Simulation summary

crystal & symmetry & method & average volume per atom [Å³ per atom] \\
\hline
Si$_3$As$_4$ & P-43m, cubic & r2SCAN meta-GGA & 21.6 \\